Simulation summary

- intralayer interstitial Ni in free-standing monolayer SnS2 (1T phase): dielectric-dependent range-separated hybrid r²SCAN (remark: a further charge may be stable) upper limit of the stable charge-state range 2 e, lowest thermodynamically stable charge state 0.00 e
- H_ad on free-standing puckered single-layer SnSe: dielectric-dependent range-separated hybrid r²SCAN upper limit of the stable charge-state range 1 e, lowest thermodynamically stable charge state -1 e
- Si2CN4 [Aea2], Gd_Si center: hybrid DFT (HSE06) (remark: the carriers may be the host's own; a charge may not be stable; not checked against measurements) max. stable charge state q 3 e
- h-BN [P6_3/mmc], Na_B center: hybrid DFT (HSE06) (remark: a charge may not be stable) max. stable charge state q 1 e, lowest stable defect charge state -2 e
- ferroelectric orthorhombic HfO2, Li_Hf center: DD-RSH-CAM (remark: a further charge may be stable) max. stable charge state q 1 e, lowest stable defect charge state -3 e
- GeSi3 [P-4m2], Be on Si's site, an ordered alloy, on the 2g site with 2 Si + 2 Ge neighbours at a mean 2.38 Å: hybrid DFT (HSE06) (remark: a further charge may be stable; this method missed its lab check) max. stable charge state q 0.00 e, lowest stable defect charge state -2 e
- zinc-blende GeSi [F-43m], Pd on Ge's site: hybrid DFT (HSE06) (remark: a further charge may be stable) max. stable charge state q 0.00 e
- Se-substitutional Br in freestanding ML 1T-PtSe2: dielectric-dependent range-separated hybrid r²SCAN upper limit of the stable charge-state range 1 e, lowest thermodynamically stable charge state -1 e
- 3C-SiC [F-43m], N_C center: r²SCAN with HSE06 band edges (remark: a further charge may be stable; this method missed its lab check) max. stable charge state q 1 e, lowest stable defect charge state 0.00 e
- Te-I, H_i center: r²SCAN+rVV10 with HSE06 band edges (remark: a charge may not be stable; a further charge may be stable; this method missed its lab check) max. stable charge state q 1 e, lowest stable defect charge state -1 e
- monoclinic As2Se3 [P21/c], Ge on Se's site, on the 4e site with 2 As neighbours at a mean 2.43 Å: DD-RSH-CAM max. stable charge state q 2 e, lowest stable defect charge state -2 e
- B-Ta2O5 [C2/c], H_O center, 8f site, 2-fold Ta coordination, ⟨d⟩ = 1.92 Å: hybrid DFT (HSE06) (remark: a further charge may be stable; this method missed its lab check) max. stable charge state q 1 e, lowest stable defect charge state 0.00 e
- polar orthorhombic ZrO2, Cr_Zr center: hybrid DFT (HSE06) (remark: this method missed its lab check) max. stable charge state q 2 e, lowest stable defect charge state -2 e
- wurtzite AlN [P63mc], Co on Al's site: hybrid DFT (HSE06) (remark: this method missed its lab check) max. stable charge state q 1 e
- zinc-blende GaSb [F-43m], Ru on Ga's site: r²SCAN+rVV10 with HSE06 band edges max. stable charge state q 1 e